{"compound": "BAlSb2", "space_group": "P3m1", "method": "PET-OMAD-S (machine-learned potential)", "lowest optical phonon at the zone centre (negative if imaginary) [cm⁻¹]": 41.14}
{"compound": "zircon-type yttrium orthophosphate", "system": "+2.25% shear deformation between [100] and [001]", "method": "PET-MAD-S 1.6 (machine-learned potential)", "lowest optical phonon at the zone centre (negative if imaginary) [cm⁻¹]": 107.9}